Calculations on Bi2Sb2STe5 (R3m, No. 160) (+2% [11-20] uniaxial strain, lateral dimensions fixed) with r²SCAN+D3(BJ) yield a reciprocal of the direction-averaged inverse hole effective mass of 0.461 m_0, an E(ε) − E(0) of 2.906 meV/atom and a uniaxial stress σ (positive in tension) of 1.453 GPa.

Calculations on Ag4Cl2IBr (Ama2, No. 40) with GFN1-xTB (tight binding) yield a reciprocal of the direction-averaged inverse hole effective mass of 1.107 m_0, a G_VRH of 5.99 GPa, a Hill-averaged Young's modulus of 17.09 GPa, a highest Γ-point phonon frequency of the simulation cell of 204.4 cm⁻¹, an energy difference ΔE with respect to the I-4 ordered configuration of 8.826 meV/atom and a Voigt-Reuss-Hill Poisson ratio ν_VRH of 0.426.

With PBEsol+D3(BJ), we obtain for AgNCO (P2_1/m, No. 11) (remark: doubtful) a reciprocal of the direction-averaged inverse hole effective mass of 1.688 m_0.

With mBJ, we obtain for Ba2ZnTeO6 (R-3m) (remark: doubtful) a reciprocal of the direction-averaged inverse hole effective mass of 2.063 m_0.

With DFT-LDA, we obtain for CsSiS3 (P-1, No. 2) (remark: doubtful) a reciprocal of the direction-averaged inverse hole effective mass of 1.440 m_0.

With r²SCAN, we obtain for BaSrScFeO6 (F-43m) (remark: not the ground state; doubtful) a reciprocal of the direction-averaged inverse hole effective mass of 1.252 m_0.

With EV93, we obtain for Al6Se5S (P3m1) a reciprocal of the direction-averaged inverse hole effective mass of 0.692 m_0.

Calculations on Sr2Pd2TeSeO12 (C2) with r²SCAN+rVV10 yield a reciprocal of the direction-averaged inverse hole effective mass of 3.353 m_0.

Calculations on InGaP2 (P3m1, No. 156) ((0001) plane strained biaxially by -3%) with r²SCAN yield a reciprocal of the direction-averaged inverse hole effective mass of 0.303 m_0, an E(ε) − E(0) of 23.44 meV/atom and a direction-averaged in-plane stress σip (positive for tension) of -5.584 GPa.

With MVS, we obtain for LaSeBr (Pnma, No. 62) a reciprocal of the direction-averaged inverse hole effective mass of 0.685 m_0.

Calculations on C6H6INO (P2_1, No. 4) (P = 1.5 GPa) with r²SCAN+rVV10+SOC yield a reciprocal of the direction-averaged inverse hole effective mass of 1.468 m_0.

With r²SCAN, we obtain for Cu3NbSe3Te (R3m, No. 160) a reciprocal of the direction-averaged inverse hole effective mass of 0.542 m_0 and a median of the optical transition energies of 4.093 eV.